DFT results

| crystal | symmetry | case | theory | remark | result |
|---|---|---|---|---|---|
| CaLa4Ag5 | P4/mmm | - | GGA-PBEsol | - | density of states within about 0.4 eV of the Fermi level 0.962 states/eV per atom |
| intermetallic RuSn2 | I4/mcm, #140 | bismuth-on-ruthenium substitution (BiRu), 25% Bi-doped | WC | - | density of states within about 0.4 eV of the Fermi level 0.484 states/eV per atom |
| intermetallic TaMo | I4/mmm, #139 | zirconium-on-tantalum substitution (ZrTa) (8-fold site), site fraction 1/16 | r2SCAN+SOC | - | density of states within about 0.4 eV of the Fermi level 0.685 states/eV per atom |
| intermetallic Ti2Co3Ni4Al5 | P4mm, #99 | - | vdW-DF-cx | - | density of states within about 0.4 eV of the Fermi level 0.699 states/eV per atom |
| In2SnGeTe4 | P2/m, #10 | neutral germanium-on-indium antisite (GeIn) (site 2 of 2), 32-atom host supercell | r2SCAN+rVV10+SOC | - | density of states within about 0.4 eV of the Fermi level 0.352 states/eV per atom |
| YAl6 | P4/nbm | La substituting for Y, 1 in 4 | r²SCAN | - | density of states within about 0.4 eV of the Fermi level 0.262 states/eV per atom |
| intermetallic PdAg3 | Pmmn, #59 | - | HISS | - | density of states within about 0.4 eV of the Fermi level 0.199 states/eV per atom |
| intermetallic Ba2Pd4AuSn3 | C222, #21 | antimony-on-tin substitution (SbSn) (5-fold site), site fraction 1/9 | r²SCAN | - | density of states within about 0.4 eV of the Fermi level 0.505 states/eV per atom |
| 4Hb-tantalum(IV) selenide | P63/mmc, #194 | - | HSE03 | - | density of states within about 0.4 eV of the Fermi level 0.479 states/eV per atom |
| TiMo5Ir2 | P-4m2 | - | GGA-PBEsol | - | density of states within about 0.4 eV of the Fermi level 0.982 states/eV per atom |
| L11 AuCu | - | - | HSE | - | density of states within about 0.4 eV of the Fermi level 0.256 states/eV per atom |
| GaAlNP | P-4m2, #115 | carbon-on-nitrogen substitution (CN), site fraction 1/8 | r2SCAN-L | - | density of states within about 0.4 eV of the Fermi level 0.195 states/eV per atom |
| intermetallic ZrRhPdNi | Pmmm, #47 | zinc-on-rhodium substitution (ZnRh), site fraction 1/8 | GGA-PBEsol | - | density of states within about 0.4 eV of the Fermi level 0.656 states/eV per atom; largest spin moment on one atom 0.000 μB |
| intermetallic Ti2Cu3Ga | P2/m, #10 | - | r²SCAN | - | density of states within about 0.4 eV of the Fermi level 0.682 states/eV per atom; spin polarisation near the Fermi level 8.41 %; largest spin moment on one atom 0.926 μB |
| intermetallic AgAl5 | P-3m1, #164 | - | GGA-PBEsol | - | density of states within about 0.4 eV of the Fermi level 0.382 states/eV per atom |
| intermetallic V12AlSn3 | Fm-3, #202 | - | HSE | - | density of states within about 0.4 eV of the Fermi level 0.826 states/eV per atom; highest zone-centre vibration of the computed cell 402.9 cm⁻¹; energy of mixing from V3Sn and V3Al in the Pm-3n structure -0.527 meV/atom |
| intermetallic MgY4Ga3 | P4/mmm, #123 | neutral yttrium-on-gallium antisite (YGa) (site 1 of 3), 32-atom host supercell | r2SCAN-L | - | density of states within about 0.4 eV of the Fermi level 0.795 states/eV per atom |
| TiNbZn2 | P4/mmm | - | GGA-PBEsol | - | density of states within about 0.4 eV of the Fermi level 0.722 states/eV per atom |
| magnesium scandium gold silicide (MgScAu2Si2) | Amm2, #38 | germanium-on-silicon substitution (GeSi), site fraction 1/8 | mBEEF | - | density of states within about 0.4 eV of the Fermi level 0.305 states/eV per atom |
| intermetallic PdAuAgCu | P4mm, #99 | mercury-on-gold substitution (HgAu), site fraction 1/8 | GGA-PBEsol | - | density of states within about 0.4 eV of the Fermi level 0.334 states/eV per atom |
| intermetallic YCu4Ga8 | C2/m, #12 | neutral interstitial carbon atom (C_i), 26-atom host supercell | HSE12s | - | density of states within about 0.4 eV of the Fermi level 0.223 states/eV per atom |
| intermetallic SrCa2Pd2 | P4/mbm, #127 | - | HSEsol | - | density of states within about 0.4 eV of the Fermi level 0.365 states/eV per atom |
| Sc2C | P-3m1 | Sb substituting for Sc, 1 in 18 | vdW-DF2 | - | density of states within about 0.4 eV of the Fermi level 0.827 states/eV per atom |
| NbMo11Al4 | I-42m | neutral Nb-on-Mo antisite (site 3 of 3), 32-atom cell | r²SCAN | doubtful: the average over energy may be far from the value at the Fermi level itself, and can even change the other way | density of states within about 0.4 eV of the Fermi level 0.386 states/eV per atom |